Calculated properties

Task: estimate the DFT (r2SCAN) result for Ba3Nb2O5S2 (I4/mmm).
Answer: reflectance at 450 nm 14 %, reflectance at 550 nm 9 %, reflectance at 633 nm 3 % and reflectance at 650 nm 3 %

Q: What does DFT (r2SCAN) give for orthorhombic NbTiSb (Pnma, orthorhombic)?
A: The titanium electric field gradient (Vzz) is 4.07 ×10²¹ V/m², the EFG asymmetry (Ti) is 0.70, the magnitude of e²qQ/h at the Ti site is 24.3 MHz, the highest ν_NQR(Ti) is 4.94 MHz, the niobium electric field gradient (Vzz) is 6.03 ×10²¹ V/m² and the EFG asymmetry (Nb) is 0.72.

Q: What does r2SCAN+rVV10 give for tetragonal SnLa2CaO (P4/mmm, tetragonal)?
A: The interband ε2 averaged over 800–2500 nm is 20.

Task: estimate the DFT (r2SCAN) result for trigonal Ca2K2Si2O7 (P-31m, trigonal).
Answer: magnitude of e²qQ/h at the Ca site 0.766 MHz, highest ν_NQR(Ca) 0.164 MHz, silicon electric field gradient (Vzz) 3.84 ×10²¹ V/m² and EFG asymmetry (Si) 0.00